* Al$_3$SbAs$_2$ (No. 156): DFT (LDA) m$_e$* 0.09 m_0
* MoFe6Co (P-6m2): MACE-MPA-0 (machine-learned potential) elastic constant C$_{44}$ 24.56 GPa, Hill-averaged Poisson ratio 0.419
* ordered Rb$_{0.5}$K$_{0.5}$Br$_{0.5}$I$_{0.5}$ (No. 123): PET-OMAD-S (machine-learned potential) formation energy from the elements -1.7 eV per atom
* Pb$_4$C$_3$Ge (No. 156): vdW-DF-cx cell volume per atom 22 Å3/atom
* GaScBN$_3$ (No. 156): PET-OMAD-S (machine-learned potential) formation energy from the elements -0.8 eV per atom
* Ge3Si3N8 (P-6), +1% uniaxial strain along [0001], other dimensions held: HSE06@PBE calculated energy gap 4.6 eV
* ordered Cd$_{0.5}$Zn$_{0.5}$S (No. 160), biaxial ε$_∥$ = -2%, (0001) plane: DFT-PBE cell volume per atom 22 Å3/atom
* In3GaTeSe3 (Cm), +1% uniaxial strain along [001]: DFT (LDA) (remark: doubtful: the gap is so narrow that the bands may be crossed or inverted) calculated minimum vertical band gap 0.127 eV
* Co$_5$Cu (No. 189), +3.6% axial strain along [1-100] at fixed cross-section: DFT-PBEsol average nearest-neighbor distance 2.463 Å, shortest Cu–neighbor distance in the first coordination shell 2.477 Å, longest Cu–neighbour distance in the first coordination sphere 2.548 Å
* hafnon (HfSiO$_4$), +3% [110]/[001] shear strain: DFT (LDA) calculated energy gap 5.2 eV; vs experimental value: unstrained HfSiO4 (amorphous): band gap 6.0 eV
* Al$_2$NP (No. 160): DFT-PBEsol elastic constant C$_{44}$ 48.22 GPa
* MnSbSe$_2$I (No. 12), biaxial ε$_∥$ = +4.5%, (001) plane: DFT-PBE maximum atom-resolved spin moment 4.334 Bohr magnetons, strain energy E$_s$ 18.65 meV per atom, half-trace of the in-plane stress tensor (compression negative) 2.210 GPa
* NdFe3B4 (Pm, #6): MACE-MPA-0 (machine-learned potential) cell volume per atom 11 Å3/atom
* ordered Mg$_{0.5}$Hg$_{0.5}$Se$_{0.5}$Te$_{0.5}$ (No. 160): PBE+D3 m$_e$* 0.07 m_0
* PbGe7 (Amm2): rev-vdW-DF2 calculated energy gap 0.0 eV
* RuHfBa2O6 (Fm-3m), -0.75% uniaxial strain parallel to [001]: DFT-PBEsol DOS within ~0.2 eV of E$_F$ 0.273 states/eV per atom, spin polarization ratio near the Fermi energy -91.51 %, maximum atom-resolved spin moment 1.358 Bohr magnetons, strain energy E$_s$ 0.866 meV per atom, σ (uniaxial, tension positive) -2.525 GPa